DFT results

Calculations on RbTaF6 in Fm-3m (+3% uniaxial strain along [111]) with PBEsol yield an energy relative to the unstrained structure of 0.302 meV atom⁻¹ and an axial stress under uniaxial loading (tensile positive) of 0.130 GPa.